Calculated properties

| compound | symmetry | case | functional | remark | substitution energy [eV] |
|---|---|---|---|---|---|
| C15b MgLaNi4 | - | cadmium-on-magnesium substitution, substituted fraction x = 1/4 | r2SCAN | - | 0.16 |
| Nb3In intermetallic | No. 223 | tantalum-on-indium substitution, substituted fraction x = 1/8 | mBEEF | doubtful: it includes the strain energy of another functional's geometry | -0.48 |
| Pd3Au2AgSn6 intermetallic | No. 12 | gallium-on-tin substitution (next to 2 Ag, 1 Au and 3 Pd), substituted fraction x = 1/18 | MS-B86bl | doubtful: it includes the strain energy of another functional's geometry | 0.13 |
| A15 V3Ge | No. 223 | rhodium-on-germanium substitution, substituted fraction x = 1/8 | optPBE-vdW | doubtful: it includes the strain energy of another functional's geometry | -0.13 |
| lanthanum indium oxide La3InO6 | No. 36 | phosphorus-on-oxygen substitution (site 4 of 4), substituted fraction x = 1/24 | r2SCAN+D3(BJ)-ATM | doubtful: it includes the strain energy of another functional's geometry | 5.65 |
| Sc2Hf3NbN6 | C2/m | P substituting for N (site 1 of 2), 1 in 18 | PBEsol | - | 3.53 |
| B11 TiAg | No. 129 | vanadium-on-titanium substitution, substituted fraction x = 1/16 | r2SCAN | - | 0.73 |
| 2H-tungsten disulfide | No. 194 | carbon-on-sulfur substitution, substituted fraction x = 1/16 | LDA | doubtful: it includes the strain energy of another functional's geometry | 4.04 |
| ordered GeS0.25Se0.75 | No. 6 | chlorine-on-sulfur substitution (site 1 of 2), substituted fraction x = 1/4 | rVV10 | - | 0.24 |
| cubic mercury telluride | No. 216 | phosphorus-on-tellurium substitution, substituted fraction x = 1/16 | SCAN+rVV10 | - | 0.75 |
| vanadium cobalt nickel silicide VCoNi3Si7 | No. 38 | gallium-on-silicon substitution (site 3 of 5), substituted fraction x = 1/14 | PET-OMat-S (machine-learned potential) | - | 0.25 |
| In3P2As | No. 1 | silicon-on-phosphorus substitution (site 1 of 3), substituted fraction x = 1/12 | r2SCAN+D4 | doubtful | 1.81 |